Computed values

compound; symmetry; functional; remark; volume per atom [Å^3/atom]
InAg; P-1; PBEsol+D3(BJ); doubtful: it relaxed to a cell whose proportions differ from the given one's by over 8%; 19.3
NbTl3O4; Imm2; SCAN+rVV10; -; 20.4